First-principles data

Q: What does hybrid DFT (HSE06) give for MnPdS2 (space group R-3m)?
A: The theoretical electronic band gap is 0.00 eV.

Task: estimate the DFT-PBEsol result for F substituting for O in Cs4PtO4 (space group I4/m) (1 in 16).
Answer: density of electronic states g(E) within roughly 0.4 eV on either side of the Fermi level 0.709 states/eV per atom

Task: estimate the r2SCAN+D3(BJ) result for Ti substituting for As in BaZrAs2O8 (space group P-3) (1 in 6).
Answer: total magnetic moment per cell 1 μB and largest atomic spin magnetic moment 0.486 μB

Task: estimate the DFT (r2SCAN) result for the (001) surface of MoTi4N4 (space group I4/m, #87) (8.4 Å thick film).
Answer: surface energy γ 1.75 J/m2

Task: estimate the revM11 result for YNa2KI6 (space group R3, #146).
Answer: theoretical largest gap near E_F 9.184 eV and theoretical highest occupied to lowest unoccupied eigenvalue gap 9.184 eV

Q: What does DFT-PBEsol give for a neutral Ti vacancy in Ti2Co4Al3 (space group P-3m1) (36-atom cell)?
A: The mean outward displacement of first-shell atoms from the defect site is -0.011 Å and the maximum atomic displacement in the host lattice is 0.075 Å.

Task: estimate the DFT-PBEsol result for a neutral Nb-on-Sn antisite (10-fold site) in Sn5Nb (space group Pmma, #51) (24-site supercell, μ_Sn at the Sn-rich limit).
Answer: formation enthalpy 0.64 eV

Q: What does hybrid DFT (HSE06) give for the (10-11) surface of calcium zirconate (space group R-3, #148) (9.2 Å thick film)?
A: The electron affinity is 1.16 eV.

Q: What does DFT-PBEsol give for substitutional Pt on the Rh site in Co7Rh (space group Fm-3m, #225) (1 out of 4)?
A: The density of electronic states g(E) within roughly 0.4 eV on either side of the Fermi level is 1.213 states/eV per atom, the spin polarization P close to the Fermi level is -50.96 %, the total magnetic moment per cell is 49.21 μB and the largest atomic spin magnetic moment is 1.834 μB.

In experiments on bulk Cu2Mg (Fd-3m), the band gap is 0 eV (metallic, no gap).
Task: estimate the HISS result for the (10-10) surface of Cu2Mg (space group P6_3/mmc, #194) (4.3 Å thick film).
Answer: theoretical electronic band gap 0.00 eV

Q: What does HISS give for a sheet of MnCo2Se6 (space group C2/m) (1 layer)?
A: The theoretical electronic band gap is 0.00 eV.

Task: estimate the HSE12s result for Sn2ZrSSe5 (space group Cm, #8).
Answer: theoretical direct gap E_g,dir 1.302 eV